rSCAN gives C4 Si3 Ti1 (P3m1) a heat of formation of -0.3 eV atom⁻¹.